First-principles data

With r²SCAN, we obtain for a Zn atom (bonded to 4 O; 2.56 Å from the defect) at an O vacancy (charge 0; the missing O was bonded to 1 Ga and 3 Zn; nearest metals Ga at 1.6 Å, Zn at 1.7 Å, Zn at 2.6 Å, Zn at 2.8 Å and Ga at 3.2 Å) in amorphous Ga-Zn oxide (Ga:Zn = 1:5) (remark: not checked against measurements; a learned potential made the glass; with the core hole its sign may differ) an initial-state Zn 1s core-level shift (CLS) from the mean Zn binding energy in the defect-free film of 0.64 eV and an initial-state Zn 1s core-level binding energy shift relative to the same atom in the defect-free structure of 0.28 eV. With r²SCAN, we obtain for a Zn atom (bonded to 4 O; 2.39 Å from the defect) at an O vacancy holding one H (charge +1; as H on metal; the missing O was bonded to 2 Ga and 2 Zn; nearest metals Zn at 1.9 Å, Ga at 1.9 Å, Zn at 2.4 Å, Ga at 2.4 Å and Zn at 3.4 Å) in amorphous gallium zinc oxide with an atomic Ga:Zn ratio of 2:1 (remark: not checked against measurements; a learned potential made the glass; without the cell's charged background, about 0.2 eV higher per unit of positive charge; with the core hole its sign may differ) an initial-state Zn 1s core-level shift (CLS) from the mean Zn binding energy in the defect-free film of 0.50 eV and an initial-state Zn 1s core-level binding energy shift relative to the same atom in the defect-free structure of 0.23 eV.